## NbTiBa₂S₆ (P3̄m1)
LAK results
remark: doubtful: it includes the strain energy of another functional's geometry
formation energy per atom: -1.9 eV atom⁻¹

## In2Ga2AlP5 (R3m)
DFT-r2SCAN results
formation energy per atom: -0.5 eV atom⁻¹

## β-Mg₂P₂O₇
DFT-PBEsol results
formation energy per atom: -2.6 eV atom⁻¹

## AgCo (P6̄m2)
DFT-PBE results
formation energy per atom: 0.4 eV atom⁻¹

## Pt2GeSi (Pmc21)
PET-MAD-S 1.6 (machine-learned potential) results
formation energy per atom: -0.6 eV atom⁻¹

## ordered HgSe₀.₄Te₀.₆ (R3m)
DFT-PBEsol results
formation energy per atom: -0.1 eV atom⁻¹

## GeBiSbSe₄ (R3m)
r²SCAN+rVV10 results
formation energy per atom: -0.3 eV atom⁻¹

## ordered In₀.₅Ga₀.₅N (P3m1)
DFT-PBEsol results
formation energy per atom: -0.3 eV atom⁻¹

## TaY₂LaO₇ (Cmcm)
DFT-PBEsol results
formation energy per atom: -3.5 eV atom⁻¹

## Al₃Ga₃P₂As₄ (P3m1)
PET-MAD-S 1.6 (machine-learned potential) results
formation energy per atom: -0.5 eV atom⁻¹

## In4Ga2P3As3 (Cm)
DFT-r2SCAN results
formation energy per atom: -0.4 eV atom⁻¹

## GeSi₁₁ (P4̄m2)
SCAN results
formation energy per atom: 0.0 eV atom⁻¹

## MoSeTe (P2₁/m)
DFT (LDA) results
remark: doubtful: it includes the strain energy of another functional's geometry
formation energy per atom: -0.4 eV atom⁻¹

## Ta₂PdS₄Se₂ (C2/m), two-dimensional structure, layer count 1
DFT (LDA) results
remark: doubtful: it includes the strain energy of another functional's geometry
formation energy per atom: -0.9 eV atom⁻¹

## FeNaAs (P4/nmm)
DFT-r2SCAN results
remark: doubtful: it includes the strain energy of another functional's geometry
formation energy per atom: -0.2 eV atom⁻¹

## TiTa2Co9 (P3m1)
DFT-PBEsol results
formation energy per atom: -0.2 eV atom⁻¹

## Fe₂BaPAs (I4mm)
PET-OMat-S (machine-learned potential) results
formation energy per atom: -0.7 eV atom⁻¹

## Pd₅PtSi₃ (Amm2)
DFT-r2SCAN results
formation energy per atom: -0.7 eV atom⁻¹

## ordered CdTe₀.₂₅Se₀.₇₅ (P4̄3m)
SevenNet-l3i5 (machine-learned potential) results
formation energy per atom: -0.6 eV atom⁻¹

## Hf4Zr2C5N (Cm)
PET-OMat-S (machine-learned potential) results
formation energy per atom: -1.2 eV atom⁻¹

## MnP-type NiSi (Pnma)
DFT-PBEsol results
remark: doubtful: it includes the strain energy of another functional's geometry
formation energy per atom: -0.6 eV atom⁻¹
measured: formation enthalpy -20.5 kcal/mol (298 K, listed as formation energy)

## GeSi3 (P21/m)
DFT-PBE results
formation energy per atom: 0.0 eV atom⁻¹

## RhPtNiAl3 (Amm2)
DFT-PBEsol results
formation energy per atom: -0.9 eV atom⁻¹

## C54-TiSi₂
DFT-PBE results
formation energy per atom: -0.6 eV atom⁻¹
measured: formation enthalpy -0.62 eV/atom (298 K)